Simulation summary

| Crystal | Space group | Case | Theory | Remark | Result |
|---|---|---|---|---|---|
| ordered ZnSn₀.₅Ge₀.₅N₂ | Pmn2₁, #31 | - | r2SCAN meta-GGA | - | G-modulus 85 GPa; Young modulus 217 GPa |
| CdSb-type ZnAs | - | gap: HSE06, wavelength: 589, thickness: 500 | r2SCAN with independent particles and HSE06's gap, where absorption reaches 1 per μm | by direct transitions alone, 0.50 eV above the indirect gap | photon energy at α = 1 × 10⁴ cm⁻¹ 1.40 eV |